{"formula": "monoclinic Ca2AuCu3", "sg": "Cm, #8", "xc": "PBEsol", "isotropic aggregate V_P [km s⁻¹]": 3.971, "polycrystalline shear wave velocity [km s⁻¹]": 2.015, "elastic Debye temperature θ_D [K]": 253.4}
{"formula": "orthorhombic MgSc2Pt2", "sg": "Immm, #71", "xc": "WC", "density of electronic states g(E) within roughly 0.2 eV on either side of the Fermi level [states/eV per atom]": 0.745}
{"formula": "cubic MgS (magnesium monosulfide)", "sg": "F-43m, #216", "xc": "PET-MAD-S 1.6 (machine-learned potential)", "mean κ_lat (T = 300 K) [W/m·K]": 48.33, "directionally averaged lattice thermal conductivity at room temperature without isotope scattering [W/m·K]": 51.45}
{"formula": "tetragonal ZrCo2Sn", "sg": "I4/mmm, #139", "xc": "LDA", "density of electronic states g(E) within roughly 0.4 eV on either side of the Fermi level [states/eV per atom]": 0.763, "spin polarisation in the vicinity of the Fermi level [%]": -18.90, "maximum spin magnetic moment on a single atom [μB]": 0.822}